## polar o-phase (Pca21) Hf0.5Zr0.5O2 (111) layer between two grounded Rh (111) contacts, 6 cation planes thick, ordered alloy, fcc Rh strained to fit the film, abrupt single-domain model, polarization counted from cubic fluorite, polarized from bottom to top, with one O vacancy just above cation plane 5 from the bottom (by its place in the cubic fluorite), on a site that is threefold in the bulk, one per 45 Å², neutral cell
LDA on r²SCAN+rVV10 geometries results
remark: not checked against measurements; the defect is spread over several sites
ΔE_vac (ref. O2, 0 K, uncorrected): 5.05 eV

## (001)-oriented polar orthorhombic Hf0.5Zr0.5O2 (space group Pca2_1) between short-circuited titanium-terminated TiN(111) electrodes, 8 cation planes thick, ordered alloy, rock-salt TiN strained to fit the film, abrupt single-domain model, polarization counted from cubic fluorite, polarized from bottom to top, with one O vacancy between cation planes 6 and 7 from the bottom, on a site that is fourfold in the bulk, one per 79 Å², neutral cell
LDA on r²SCAN+rVV10 geometries results
remark: not checked against measurements; the film became distorted at an interface
ΔE_vac (ref. O2, 0 K, uncorrected): 6.34 eV

## orthorhombic (Pca2_1) Hf0.5Zr0.5O2(001) ferroelectric capacitor with Mo(110) electrodes at zero bias, 8 cation planes thick, ordered alloy, bcc Mo strained to fit the film, abrupt single-domain model, polarization counted from cubic fluorite, polarized from bottom to top, with one O vacancy between cation planes 4 and 5 from the bottom, on a site that is threefold in the bulk, one per 79 Å², neutral cell
PBEsol on r²SCAN+rVV10 geometries results
remark: not checked against measurements
ΔE_vac (ref. O2, 0 K, uncorrected): 6.29 eV

## Pca2_1 Hf0.5Zr0.5O2(001) ferroelectric capacitor with IrAl(110) top and bottom electrodes in short circuit, 8 cation planes thick, ordered alloy, CsCl-type IrAl strained to fit the film, abrupt single-domain model, polarization counted from cubic fluorite, polarized from bottom to top, with one O vacancy in the outermost layer at the bottom interface, one per 79 Å², neutral cell
PBEsol with a finer k-mesh on r²SCAN+rVV10 geometries results
remark: not checked against measurements
ΔE_vac (ref. O2, 0 K, uncorrected): 3.11 eV

## orthorhombic (Pca2_1) Hf0.5Zr0.5O2(001) ferroelectric capacitor with Pt(110) electrodes at zero bias, 8 cation planes thick, ordered alloy, fcc Pt strained to fit the film, abrupt single-domain model, polarization counted from cubic fluorite, polarized from bottom to top, with one O vacancy in the outermost layer at the top interface, one per 79 Å², neutral cell
PBEsol with a finer k-mesh on r²SCAN+rVV10 geometries results
remark: not checked against measurements; the electrode is strained by up to 5.7%; an electrode reconstructed; includes a change in the film far from the defect
ΔE_vac (ref. O2, 0 K, uncorrected): 2.73 eV

## Pca2_1 Hf0.5Zr0.5O2(001) ferroelectric capacitor with RuAl(110) top and bottom electrodes in short circuit, 8 cation planes thick, ordered alloy, CsCl-type RuAl strained to fit the film, abrupt single-domain model, polarization counted from cubic fluorite, polarized from bottom to top, with one O vacancy in the outermost layer at the bottom interface, one per 79 Å², neutral cell
LDA on r²SCAN+rVV10 geometries results
remark: not checked against measurements
ΔE_vac (ref. O2, 0 K, uncorrected): 4.06 eV

## orthorhombic (Pca2_1) Hf0.5Zr0.5O2(001) ferroelectric capacitor with Ru(0001) electrodes at zero bias, 8 cation planes thick, ordered alloy, hcp Ru strained to fit the film, abrupt single-domain model, polarization counted from cubic fluorite, polarized from bottom to top, with one O vacancy in the outermost layer at the bottom interface, one per 79 Å², neutral cell
LDA on r²SCAN+rVV10 geometries results
remark: not checked against measurements; the electrode is strained by up to 5.9%
ΔE_vac (ref. O2, 0 K, uncorrected): 3.72 eV